First-principles data

Compound; Symmetry; Case; Method; Remark; Result
wurtzite BeO; P63mc; As on O's site, neutral, 1 unpaired electron, 1e20 defects/cm³, averaged over directions; PBEsol (partly with r2SCAN force constants) + T-matrix and Boltzmann transport; "the same calculation in r2SCAN missed its lab check; leaves out scattering by the defect's spin or reorientation; from a small supercell, whose images affect the defect strongly; rough, as an atom is too loosely held to be harmonic"; "200 K lattice thermal conductivity 105 W/m-K; 400 K lattice thermal conductivity 95.9 W/m-K; 600 K lattice thermal conductivity 76.4 W/m-K"
Si(001)-(2×1), bare except at the reaction site; -; "reaction SiHCl2* → SiCl2* + H* (decomposition of an adsorbed fragment; the group's H moves to a surface Si atom that is three or more bonds from its site, and its Si atom bonds to a surface Si atom that is bonded to its site) at neighbouring atoms of two dimers in one row (Si-SiHCl2 and Si-H), surface cell area 2.36 nm²"; RPBE//r2SCAN+rVV10; "r2SCAN+rVV10 missed its lab check on barriers; a lower path may exist; the reference surface isn't in its lowest form; the reference surface relaxed to a lower form"; "E_a 0.88 eV; E_a,rev 1.69 eV"
the reaction SiCl3CH3* → SiCl2CH3* + Cl* on Co/Si-terminated CoSi2(110); -; -; harmonic transition-state theory on RPBE//rev-vdW-DF2; -; "log10 k_b (s⁻¹ per site, unit coverages) at 300 °C 0.3; reactive sticking coefficient at 300 °C (log10) -15.8"
a-In-Zn-O (cation ratio In:Zn = 2:1); -; "Zn atom (neighbours O at 1.92, 1.94 and 2.02 Å; H at 1.62 Å; nearest metal Zn at 2.61 Å; 1.62 Å from the defect) at interstitial H (charge -1; as H on metal; nearest metals Zn at 1.6 Å, Zn at 1.7 Å, In at 2.9 Å, In at 3.3 Å and Zn at 3.6 Å)"; LAK on r2SCAN geometries; "such values missed their lab check; a learned potential made the glass; usually not the lowest form at this charge; includes a lasting rearrangement of the glass"; "⁶⁷Zn NMR quadrupolar coupling parameter C_Q 13.8 MHz; quadrupole asymmetry parameter η 0.41"
Al0.25Ga0.75N with Si3N4 films on its polar faces; -; "N vacancy (charge +3; 0.8 Å into the Al0.25Ga0.75N from the interface at the N face (000-1) of Al0.25Ga0.75N; nearest its centre are Ga at 2.3 Å, Ga at 2.3 Å and Ga at 2.4 Å) in a stack"; PBEsol on HSE06 geometries; "atoms' shifts narrowly missed their lab check; one small model of the interface"; "average initial-state N 1s BE shift due to the defect for 2 atoms 3.1 Å from its center 1.38 eV; defect-induced Ga 2p core-level binding-energy shift without final-state effects, for an individual atom 3.1 Å from the defect centre 1.14 eV; defect-induced N 1s core-level binding energy shift (initial-state approximation, single atom at 3.2 Å from the defect centre, 3rd highest in value of 3 groups there) 1.24 eV; defect-induced initial-state N 1s binding-energy shift for one atom 3.2 Å from the defect center (2nd highest value among 3 site types at that distance) 1.34 eV; initial-state N 1s binding-energy shift caused by the defect (mean over 2 atoms 3.2 Å from the defect's centre, the highest in value of 3 sorts there) 1.45 eV; defect-induced N 1s BE shift without final-state effects (mean of 2 atoms 3.3 Å from the defect center, lower signed value of the 2 site types there) 1.15 eV"
gaseous ScCl3(thf)⁻; -; doublet, anion of: trichloro(tetrahydrofuran)scandium; ωB97X-D3(BJ); -; zero-point vibrational energy (ZPVE) 3.335 eV
Si46N32C26H28 model of a-SiCN:H at 21 at% H; -; reaction Si-H + HBr → Si-Br + H2 of one molecule with one Si-H bond, scissile bond 1.49 Å, one site picked for a low-lying TS, Si reaction center bound to 1 H and 3 C, departing H bound to 1 Si; r2SCAN on r2SCAN+rVV10 geometries; "barely checked against measurements; the glass is a bond-switching model; this glass's gap and easiest reactions may be those of defects; probably about 0.2 eV too low, to judge by coupled cluster on molecules"; "saddle-point energy (isolated molecule + pristine glass taken as zero) 0.96 eV; energy barrier relative to the most stable pre-reaction complex at the bond 0.76 eV"
second transition state in the aqueous cleavage of the Si-O bond of SiF3-OSiH3 (a cluster model of SiO2) by water (helped by acetic acid); -; "3 further explicit waters, etchant at 1 mol/L, associative path; at this point: Si-O forms"; B3LYP-D4/C-PCM; -; "Si–O_LG distance (LG: leaving group) 1.639 Å; imaginary frequency magnitude 74 1/cm; interatomic distance r(Si-O) for the developing bond 2.993 Å; angle of the bond being formed to the leaving-group bond 178 °"
4H-CSi; P6_3mc, hexagonal; Sc atom occupying a Si lattice site next to a C monovacancy, 4H polytype, charge -2, spin 1/2, on the hexagonal site of C and the quasi-cubic site of Si, about Cs symmetry, nucleus: Si with 4 C at 1.88 to 1.89 Å, 5.15 Å from the atom with the most spin, mean of 2 alike; r2SCAN on HSE06 geometries; the isotropic part lacks core polarization; "isotropic hyperfine constant a(²⁹Si) -36.3 MHz; silicon-29 dipolar hyperfine coupling constant (A∥ − A_iso)/2 -3.55 MHz"
hydroxylated monoclinic ZrO2(001) surface (7.5 bridging OH/nm²); -; "Zr atom (in C6H18N3Zr; bonded to 3 N, and to 3 O of the surface) of the adsorbed product of the step O-H* + Zr(NMe2)4 → O-Zr(NMe2)3* + HNMe2, surface coverage 0.93 nm⁻²"; PBEsol ΔSCF on r2SCAN+rVV10 geometries; "its lab check passed, but had no case like this; its calibration, in a metal, may not carry over; the product may have lower forms; less sure for a transition metal in a compound"; binding energy E_b of the zirconium 3d5/2 level with respect to the vacuum level of the surface without adsorbates (calibrated to one measured line) 185.30 eV
a bilayer of PtSSe (Se-Pt-S from the bottom) on HfS2 in AbC BcA stacking; -; sites lettered from the bottom, anions in capitals, strained to a common lattice; LDA; not checked against measurements; "absolute VBM position (referenced to the vacuum above) -6.509 eV; E_C − E_vac,top -6.026 eV"
HfZrO4; Pc; C on O's site, on the O site with 2 Hf + 2 Zr neighbours at a mean 2.19 Å, net spin 0 μB at charge +4 and 1 μB at charge +3, in a metastable form at charge +4; HISS; "it has rearranged away from the named sites; the host also self-traps holes; such barriers missed their lab check, and real ones can be far lower"; "classical barrier to hole trapping by the defect in charge state +3, from configuration-coordinate curves 0.39 eV; Marcus-theory energy barrier to hole capture, initial charge +3 0.29 eV"